Simulation summary

1. substitutional Mn (Ni site) at the (101) twin boundary of NiSi in the MnP structure, solute coverage 0.99 atoms/nm²: LDA + Landauer transport (remark: the same calculation in r2SCAN missed its lab check on pure metals' clean boundaries; a lower structure may exist; the solute hardly binds there; the solute's site lies off the boundary plane; the functionals differ widely on the added resistance; what a magnetic solute adds depends strongly on the functional; may not be converged) RA_↑ 2.76 fΩ m², specific resistance of the spin-down channel 3.37 fΩ m²